Calculated properties

Mg-doped AlP (F-43m, 3.8×10²⁰ cm⁻³, 1.56% of Al sites substituted), neutral dopants in a periodic supercell, undoped r2SCAN lattice parameters, without SOC by DFT (r2SCAN) (remark: the same calculation in HSE06 missed its lab check) => optical m* (undoped host, RBA, same hole density p) 0.627 m0, ħω_p (unscreened, undoped host in the RBA, equal hole density) 0.914 eV
Al on the Mo site at the tetragonal MoSi2(110)/TiN(001) coincidence interface, one impurity atom per 1.06 nm², near-coincidence match of 6:12 surface cells, in-plane rotation 1.7°, misfit accommodated by straining TiN 2.7% and -3.8% by DFT-PBEsol (remark: the same calculation in r2SCAN missed its lab check; an idealized interface, with no sites tried inside the TiN; a lower, rearranged form isn't counted) => Rice-Wang change in cleavage work per impurity atom (negative when embrittling), impurity left on the MoSi2 side of the cleaved interface -0.99 eV
H2* dissociation to 2 H* on Al3Sc(111) (Al/Sc termination, 6.0 I/nm² precoverage), supercell area of 1.16 nm² by rev-vdW-DF2 (remark: this method missed its lab check on clean surfaces' barriers; it binds differently on the clean surface) => ΔΔE_TS (covered − clean, each vs. gas phase) 0.19 eV
clean amorphous HfO2 surface, C atom (in C2H3O2; bonded to 3 H and C) of reacted acetic acid (split into C2H3O2 (on Hf) and H (on O)), surface coverage 0.84 nm⁻² by HSE06 ΔSCF on r2SCAN+rVV10 geometries (remark: not checked against measurements; one small patch, and a learned potential made the glass; other products may be lower) => C 1s BE shift (reference: C attached to C and 3 H in AcOH vapor) -1.02 eV